Computed values

We ran PBE0-D3(BJ) on the gas-phase reaction Ir(tfac)3 → Ir(tfac)2 + tfac (tfac: trifluoroacetylacetonato) and found that its Ir-L bond length in the reactant (L = leaving ligand, bound through O) is 1.998 Å, its cumulative Wiberg-Mayer bond order of the leaving ligand to the remaining fragment is 0.89, its q$_{Bader}$(leaving ligand) in the reactant is -0.56 e and its vertical electronic dissociation energy (unrelaxed fragments) is 559 kJ/mol.